First-principles data

Formula, Case, Method, Average Te–F bond length [Å], Average Te–O distance to the oxo ligands [Å], Number of solute–outer water hydrogen bonds with the solute as donor, "Hydrogen-bond number NHB (donor: outer waters, acceptor: solute)"
TeOF₄²⁻ ion in water solution, "square pyramid, multiplicity 1", B3LYP-D4/C-PCM with 12 explicit outer waters, 2.145, 1.851, 0.00, 8